First-principles data

crystal  symmetry  case  functional  remark  ⁹¹Zr isotropic hyperfine coupling constant [MHz]
HZO (HfZrO4)  No. 7  Y_Zr–Ga_Hf center, polar orthorhombic phase, Hf and Zr in alternate (001) planes, charge -1, spin 1/2, about C1 symmetry, nucleus: Zr with 7 O at 2.00 to 2.30 Å, 3.15 Å from the atom with the most spin  hybrid DFT (HSE06)  this charge is never the stable one; the isotropic part is numerically unsure by about 3 MHz; the isotropic part lacks core polarization  2.24
baddeleyite (zirconia)  -  Sr_Zr–Cl_O center, charge -2, spin 1/2, on the O site with 3 Zr at a mean 2.09 Å, about C1 symmetry, nucleus: Zr with 6 O at 2.03 to 2.30 Å and 1 Cl at 2.49 Å, with the most spin  DD-PBE0 on HSE06 geometries  hardly checked against measurements for such a metal; much of the isotropic part may be the PAW potential's error; the isotropic part is numerically unsure by about 3 MHz; the orbital term is left out, and may be large; the isotropic part lacks core polarization  61.9